{"compound": "β-K2Hg3Ge2S8", "method": "r²SCAN and r²SCAN+rVV10", "remark": "signs depend on the cell's orientation", "Pockels coefficient (r61) [pm/V]": 7.83, "Pockels coefficient (r12) [pm/V]": 4.95, "Pockels coefficient (r43) [pm/V]": -2.98, "Pockels coefficient (r63) [pm/V]": 1.58, "Pockels coefficient (r41) [pm/V]": 1.15, "Pockels coefficient (r52) [pm/V]": 1.05}
{"compound": "BaMg5As4", "space_group": "P-3m1", "method": "r2SCAN", "highest polar longitudinal frequency [cm-1]": 303}
{"compound": "La4YN5", "space_group": "I4", "system": "holes", "method": "r²SCAN+SOC", "remark": "The undoped crystal's own electrons and holes change the coefficient by 10 μV/K or more up to 10¹⁹ per cm³ at 600 K and up to 10²⁰ at 900 K, and the second set's often at heavier doping and lower temperature too. Those values, of which some even have their sign reversed, hang on the gap, and on giving electrons and holes the same relaxation time. r2SCAN usually makes a gap too narrow. HSE06 gives these bands a gap of 0.92 eV", "Seebeck coefficient at 900 K (doping 1e+18 per cm³) [μV/K]": -121, "Seebeck coefficient at 900 K (doping 1e+19 per cm³) [μV/K]": 79, "Seebeck coefficient at 900 K (doping 1e+20 per cm³) [μV/K]": 357, "Seebeck coefficient at 900 K (doping 1e+21 per cm³) [μV/K]": 188}
{"compound": "PdSeO4 (palladium selenate)", "space_group": "C2/c", "system": "conduction electrons", "method": "HSE06+SOC", "Seebeck coefficient at 600 K (doping 1e+18 per cm³) [μV/K]": -814, "Seebeck coefficient at 600 K (doping 1e+19 per cm³) [μV/K]": -616, "Seebeck coefficient at 600 K (doping 1e+20 per cm³) [μV/K]": -418, "Seebeck coefficient at 600 K (doping 1e+21 per cm³) [μV/K]": -220}